DFT results

[r2SCAN+rVV10] bilayer of GaSe-type Ga2SSe (S-Ga-Ga-Se from the bottom) on H-MoTe2 sliding from AbA BccB to AbA CaaC stacking, registry given bottom first, anions in caps, strained to a shared lattice constant a (remark: not checked against measurements; the shear stress is rough): peak interlayer shear stress (out of AbA BccB stacking) = 394 MPa
[PBE0-D3(BJ)/SMD//B3LYP-D4] the aqueous cleavage of the Si-O bond of Si(CH2NH2)(OH)2-OSiH3 (a cluster model of a low-k film or a silane's monolayer) by F⁻, 3 further explicit waters, etchant at 1 mol/L, associative path (remark: this method missed its lab check): largest free energy barrier at 25 °C measured from the reactants or any preceding minimum = 56.6 kJ mol⁻¹, log10 of the per-bond transition state theory rate in s⁻¹ at 25 °C in 1 M etchant = 2.9
[hybrid DFT (HSE06)] monoclinic hafnia, lutetium substituting for hafnium neighboring an oxygen vacancy, charge 0, spin 1/2, on the O site with 3 Hf at a mean 2.08 Å, about C1 symmetry, nucleus: O with 3 Hf at 2.05 to 2.11 Å, 2.11 Å from the atom with the most spin: principal component of A(¹⁷O) with the smallest absolute value = -2.06 MHz, intermediate-magnitude principal value of the ¹⁷O hyperfine tensor = -2.52 MHz, oxygen-17 hyperfine interaction tensor eigenvalue farthest from zero = -11.9 MHz, core correction A_1c to the ¹⁷O Fermi-contact hyperfine coupling = 1.44 MHz
[LAK on r2SCAN geometries] Ga₂O₃ in the amorphous state, H atom (neighbours Ga at 1.58 Å (which has 2 O); nearest O at 2.26 and 2.66 Å) at an O vacancy with one H 2.1 Å away (charge 0; as H on metal; the missing O was bonded to 2 Ga; the metals nearest to the vacant site are Ga at 1.2 Å, Ga at 2.2 Å, Ga at 3.2 Å, Ga at 3.5 Å and Ga at 3.5 Å) (remark: not checked against measurements; a learned potential made the glass; this form is never the stable one in HSE06): isotropic hyperfine constant A_iso of ¹H = 295 MHz, smallest-magnitude principal value of the ¹H hyperfine tensor = 291 MHz, second-strongest principal hyperfine coupling to the hydrogen-1 nucleus = 297 MHz, largest-magnitude principal value of the ¹H hyperfine tensor = 298 MHz
[PBEsol on rescaled r2SCAN geometries] zirconium diboride (P6/mmm), Cl bound to the Zr vacancy, 4 B and 2 Zr around the Cl atom, energy to form the vacancy counted, Cl₂ gas as the Cl source, removed Zr placed in a pure Zr reservoir (remark: not checked against measurements): solution energy E_sol excluding zero-point energy = 8.89 eV, E_sol incl. r2SCAN ZPE = 8.92 eV
[RPBE on r2SCAN geometries] niobium diboride (P6/mmm), zirconium substituting for niobium (remark: not checked against measurements): defect formation energy of dissolved Zr, chemical potentials fixed by bulk Zr and bulk Nb = -0.80 eV
[DFT-PBEsol] Ni/Pd(100) (single adatom): nearest-neighbour distance to Pd at the saddle point for the most facile hop = 2.30 Å, height above the topmost atom of the clean surface at the saddle point of the lowest-barrier hop = 1.70 Å, net Bader charge at the saddle point of the lowest-energy hopping path = 0.25 e, absolute Hirshfeld spin moment of the adatom at the saddle point of the easiest hop = 1.03 μB
[hybrid DFT (HSE06)] C (Fd-3m), Al on C's site next to Ge on C's site, in its lowest form at each charge (remark: the pair may not be bound): formation energy relative to the unstrained crystal at -1.5% hydrostatic volume strain, defect charge 0 = 851 meV, formation energy relative to the unstrained crystal at +1.5% hydrostatic volume strain, defect charge 0 = -836 meV, strain-induced change in formation energy of the defect in charge state 0, most favourable orientation, (001) biaxial strain of -2% = 1981 meV, strain-induced change in formation energy of the defect in charge state 0, most favourable orientation, (001) biaxial strain of +2% = -1979 meV, ΔE_form (-1% strain, uniaxial stress ∥ [110], q = 0, most stable orientation) = 370 meV, ΔE_form (+1% strain, uniaxial stress ∥ [110], q = 0, most stable orientation) = -603 meV
[PBEsol on r2SCAN geometries] Rh interstitial in a-MgAl₂O₄, charge state +2, E_F at midgap, averaged over the lowest-energy site of each cell (remark: not checked against measurements; a learned potential made the glass): E_sol (ref. bulk Rh) = 3.71 eV, E_sol (ref. free Rh atom) = -2.97 eV
[HSE06 on r2SCAN geometries] amorphous oxide of In and Ga in the atomic ratio 1:1, Ga atom (bonded to 4 O; 3.75 Å from the defect) at an O vacancy (charge +2; the missing O was bonded to 2 In and 1 Ga; nearest metals In at 2.3 Å, In at 2.4 Å, Ga at 3.3 Å, In at 3.4 Å and In at 3.6 Å) (remark: such values missed their lab check; a learned potential made the glass): nuclear quadrupole coupling constant C_Q of ⁷¹Ga = -14.8 MHz
[DFT (r2SCAN)] bixbyite indium(III) oxide (Ia3̄), hydrogen interstitial defect neighboring an oxygen interstitial, spin-polarized, total moment 1 μB at charge state +2 and 0 μB at charge state +1, not the lowest-energy structure but a metastable one at charge state +2 (remark: the pair isn't bound at some charges; one charge would lose its carrier to a band; the host also self-traps holes; from an extrapolated curve; such barriers missed their lab check, and real ones can be far lower): hole capture barrier E_b (classical, CCD, initial charge state q = +1) = 0.45 eV, Marcus barrier height for hole trapping at the defect with charge +1 = 0.46 eV
[optB88-vdW//rev-vdW-DF2] Cl transfer to the surface (SiH₃Cl* → SiH₃* + Cl*) on the Si-terminated (112) slab of tetragonal WSi₂ with a preadsorbed F layer of 16.9 atoms nm⁻², surface cell area 1.24 nm² (remark: the same calculation in rev-vdW-DF2 missed its lab check on clean surfaces' barriers; the layer has a lower arrangement that the search missed; the surface itself rearranges; the layer rearranges into a higher form than its reference, and a lower one may exist; may include a further rebuilding of the surface; it binds differently on the clean surface): ΔE_TS relative to the clean surface (gas-phase reference for both) = 3.74 eV